First-principles data

[HSE03] trigonal Al5 As6 In1 (space group P3̄1m, trigonal), under uniaxial strain of -2% in the [11̄00] direction: calculated electronic band gap = 0.0 eV
[HSE06 hybrid DFT] rhombohedral C3 Nb3 Ti1 (space group R3m, rhombohedral): E_f = -0.7 eV/atom
[DFT (PBEsol)] tetragonal Cd4 Ga1 Zn1 (space group P4/mmm, tetragonal): ρ × λ parallel to the c axis = 9.578 10⁻¹⁶ Ω m²
[r2SCAN meta-GGA] monoclinic Al4 As2 N1 P1 (space group Pm, monoclinic): unit-cell edge length a = 6.108 Å, lattice constant b = 3.730 Å, unit-cell parameter c = 6.506 Å, ρ = 3.392 g/cm3, average nearest-neighbour interatomic distance = 2.164 Å, lattice angle β of the conventional cell = 90.33 degrees
[rVV10] Mg5S4Te (space group R3m): calculated Eg (direct) = 1.111 eV
[r2SCAN meta-GGA] cubic F6 Ga1 In1 K1 Na1 (space group F4̄3m, cubic): maximum zone-centre vibrational frequency of the computational cell = 538.7 cm⁻¹
[DFT (PBEsol)] tetragonal Ba4 Ca2 Hf1 O8 (space group I4/mmm, tetragonal): volume per atom = 19 Å³/atom
[TASK] rhombohedral Cs1 In1 O2 (space group R3̄m, rhombohedral): conduction-band effective mass = 0.35 m₀